With r2SCAN, we obtain for the zinc titanium oxide Zn6TiO8 [Fm-3m] (-0.75% uniaxial strain parallel to [111]) (remark: without LO-TO splitting) a top optical phonon of 632 cm⁻¹.
With PET-MAD-S 1.6 (machine-learned potential), we obtain for HfTi2Pt4Sb4 [I-42m] (remark: without LO-TO splitting) a top optical phonon of 227 cm⁻¹.
With HSE06, we obtain for LaAg2GeSi [I4mm] (+1.2% biaxial strain in the (001) plane) (remark: without LO-TO splitting) a top optical phonon of 356 cm⁻¹.
With HSE06, we obtain for TaIr [P4/mmm] (remark: without LO-TO splitting) a top optical phonon of 179 cm⁻¹.
Calculations on Rb2AsCl5 [I4mm] with r2SCAN+D4 (remark: without LO-TO splitting) yield a top optical phonon of 385 cm⁻¹.
With PET-OMAD-S (machine-learned potential), we obtain for Al2BAs3 [I-4m2] (constrained to the Al2BP3 lattice) (remark: without LO-TO splitting) a top optical phonon of 652 cm⁻¹.
With vdW-DF2, we obtain for KRbH2F4 [I422] (remark: without LO-TO splitting) a top optical phonon of 1376 cm⁻¹.
With r2SCAN, we obtain for the Ru-Pt compound RuPt [P4/mmm] (constrained to the FePt lattice) (remark: without LO-TO splitting) a top optical phonon of 228 cm⁻¹.
Calculations on ordered Si0.3Ge0.7 [R3m] ((0001)-plane biaxial strain: +1%) with Tersoff (force field) (remark: without LO-TO splitting) yield a top optical phonon of 482 cm⁻¹.
With BEEF-vdW, we obtain for the Mg-Y-Au compound MgYAu4 [F-43m] (remark: without LO-TO splitting) a top optical phonon of 200 cm⁻¹.
With PET-MAD-S 1.6 (machine-learned potential), we obtain for MgCd2BeTe4 [Pm] (remark: without LO-TO splitting) a top optical phonon of 424 cm⁻¹.
Calculations on Pb3Si2C3 [Fmm2] with PBEsol (remark: without LO-TO splitting) yield a top optical phonon of 882 cm⁻¹.